{"compound": "LaNi6Cu6", "space_group": "C2/m", "system": "neutral Cu vacancy (site 2 of 3), 26-atom cell", "method": "r2SCAN", "density of states within about 0.4 eV of the Fermi level [states/eV per atom]": 0.868}
{"compound": "NiNbGe2", "space_group": "P4/nmm, No. 129", "system": "neutral Ni(i) defect, simulation box of 32 atoms", "method": "HSE06", "density of states within about 0.4 eV of the Fermi level [states/eV per atom]": 0.263, "spin polarisation near the Fermi level [%]": -21.32, "largest spin moment on one atom [μB]": 0.622}
{"compound": "YRhGa", "space_group": "Pnma, No. 62", "system": "In(Ga) defect, sublattice concentration 1/8", "method": "HSE06", "density of states within about 0.4 eV of the Fermi level [states/eV per atom]": 0.436}
{"compound": "RuCu4Al10", "space_group": "I4/mmm, No. 139", "system": "Ge(Al) defect (site 1 of 3), sublattice concentration 1/20", "method": "HISS", "density of states within about 0.4 eV of the Fermi level [states/eV per atom]": 0.267}